Calculated properties

Ba3SnP4 (Pnma) / r²SCAN+rVV10 shifted to the HSE06 gap / refractive index in the long-wavelength limit: 3.36 / electronic dielectric constant: 11.3 / refractive index at a wavelength of 589 nm: 3.35 / birefringence in the long-wavelength limit: 0.690 / birefringence at 589 nm: 1.077 / lowest photon energy with direct absorption coefficient α$_{dir}$ ≥ 1 μm⁻¹: 1.30 eV
CeCuMgS3 (P21/m) / r²SCAN shifted to the HSE06 gap / refractive index in the long-wavelength limit: 2.55 / electronic dielectric constant: 6.51 / refractive index at a wavelength of 589 nm: 2.44 / birefringence in the long-wavelength limit: 0.235 / birefringence at 589 nm: 0.561 / lowest photon energy with direct absorption coefficient α$_{dir}$ ≥ 1 μm⁻¹: 1.67 eV
LaAtBr2 (P21/m) / r²SCAN+rVV10 shifted to the HSE06 gap / refractive index in the long-wavelength limit: 2.20 / electronic dielectric constant: 4.85 / refractive index at a wavelength of 589 nm: 2.30 / birefringence in the long-wavelength limit: 0.086 / birefringence at 589 nm: 0.109 / Abbe's number: 17
Ga1 P1 (P4$_2$/mnm, tetragonal) / r²SCAN shifted to the HSE06 gap / refractive index in the long-wavelength limit: 2.91 / electronic dielectric constant: 8.47 / refractive index at a wavelength of 589 nm: 3.19 / birefringence in the long-wavelength limit: 0.073 / birefringence at 589 nm: 0.140 / lowest photon energy with direct absorption coefficient α$_{dir}$ ≥ 1 μm⁻¹: 2.71 eV; vs measured: Ga1 P1 (F-43m): refractive index 3.2 (298 K); Ga1 P1 (cubic, F-43m): electronic permittivity 9.11
CsCrP2Se2S5 (C2) / r²SCAN+rVV10 shifted to the HSE06 gap / refractive index in the long-wavelength limit: 2.33 / electronic dielectric constant: 5.42 / refractive index at a wavelength of 589 nm: 2.48 / birefringence in the long-wavelength limit: 0.188 / birefringence at 589 nm: 0.253 / Abbe's number: 10
Eu1 Ir2 P2 (P3$_2$21, trigonal) / r²SCAN shifted to the HSE06 gap / refractive index in the long-wavelength limit: 5.46 / electronic dielectric constant: 29.8 / refractive index at a wavelength of 589 nm: 4.16 / birefringence in the long-wavelength limit: 0.442 / birefringence at 589 nm: 0.487 / lowest photon energy with direct absorption coefficient α$_{dir}$ ≥ 1 μm⁻¹: 0.70 eV
In2 S3 Si1 (P$\bar{1}$, triclinic) / r²SCAN+rVV10 shifted to the HSE06 gap / refractive index in the long-wavelength limit: 2.94 / electronic dielectric constant: 8.64 / refractive index at a wavelength of 589 nm: 3.40 / birefringence in the long-wavelength limit: 0.436 / birefringence at 589 nm: 0.837 / lowest photon energy with direct absorption coefficient α$_{dir}$ ≥ 1 μm⁻¹: 1.55 eV
As4 Ge1 Te7 (P$\bar{3}$m1, trigonal) / r²SCAN+rVV10 shifted to the HSE06 gap / refractive index in the long-wavelength limit: 7.50 / electronic dielectric constant: 56.3 / refractive index at a wavelength of 589 nm: 4.95 / birefringence in the long-wavelength limit: 0.715 / birefringence at 589 nm: 1.227 / lowest photon energy with direct absorption coefficient α$_{dir}$ ≥ 1 μm⁻¹: 0.62 eV
Ba1 O4 Y2 (Pnma, orthorhombic) / r²SCAN shifted to the HSE06 gap / refractive index in the long-wavelength limit: 1.94 / electronic dielectric constant: 3.78 / refractive index at a wavelength of 589 nm: 1.98 / birefringence in the long-wavelength limit: 0.023 / birefringence at 589 nm: 0.025 / Abbe's number: 43
F5 Fe4 O3 (Imm2, orthorhombic) / r²SCAN+U shifted to the HSE06 gap / refractive index in the long-wavelength limit: 2.01 / electronic dielectric constant: 4.06 / refractive index at a wavelength of 589 nm: 2.03 / birefringence in the long-wavelength limit: 0.419 / birefringence at 589 nm: 0.483 / lowest photon energy with direct absorption coefficient α$_{dir}$ ≥ 1 μm⁻¹: 1.57 eV
C$_{26}$H$_6$F$_4$N$_4$S$_4$ (P$\bar{1}$, triclinic) / r²SCAN+rVV10 shifted to the HSE06 gap / refractive index in the long-wavelength limit: 2.65 / electronic dielectric constant: 7.04 / birefringence in the long-wavelength limit: 1.222 / birefringence at 589 nm: 1.744 / lowest photon energy with direct absorption coefficient α$_{dir}$ ≥ 1 μm⁻¹: 0.72 eV / calculated absorption onset energy minus bandgap: 0.02 eV
BaB2O4 (Pbcn) / r²SCAN shifted to the HSE06 gap / refractive index in the long-wavelength limit: 1.62 / electronic dielectric constant: 2.61 / refractive index at a wavelength of 589 nm: 1.63 / birefringence in the long-wavelength limit: 0.094 / birefringence at 589 nm: 0.098 / Abbe's number: 68; vs measured: BaB2O4 (R3c): refractive index 1.67 (single crystal); BaB2O4 (β, R3c): size of the birefringence 0.1127 (at 1064 nm)
RbSbClF3 (P-1) / r²SCAN shifted to the HSE06 gap / refractive index in the long-wavelength limit: 1.69 / electronic dielectric constant: 2.84 / refractive index at a wavelength of 589 nm: 1.72 / birefringence in the long-wavelength limit: 0.123 / birefringence at 589 nm: 0.139 / Abbe's number: 30
Au1 O4 S1 (P$\bar{1}$, triclinic) / r²SCAN+rVV10 shifted to the HSE06 gap / refractive index in the long-wavelength limit: 2.40 / electronic dielectric constant: 5.76 / refractive index at a wavelength of 589 nm: 2.16 / birefringence in the long-wavelength limit: 1.146 / birefringence at 589 nm: 1.042 / lowest photon energy with direct absorption coefficient α$_{dir}$ ≥ 1 μm⁻¹: 1.21 eV
Li1 Np3 O12 Tl2 (R$\bar{3}$m, rhombohedral) / r²SCAN shifted to the HSE06 gap with spin–orbit coupling / refractive index in the long-wavelength limit: 2.19 / electronic dielectric constant: 4.79 / refractive index at a wavelength of 589 nm: 2.35 / birefringence in the long-wavelength limit: 0.135 / birefringence at 589 nm: 0.265 / lowest photon energy with direct absorption coefficient α$_{dir}$ ≥ 1 μm⁻¹: 2.51 eV
At2 Cd1 (R$\bar{3}$m, rhombohedral) / r²SCAN+rVV10 shifted to the HSE06 gap / refractive index in the long-wavelength limit: 2.47 / electronic dielectric constant: 6.10 / refractive index at a wavelength of 589 nm: 2.70 / birefringence in the long-wavelength limit: 0.030 / birefringence at 589 nm: 0.032 / lowest photon energy with direct absorption coefficient α$_{dir}$ ≥ 1 μm⁻¹: 2.39 eV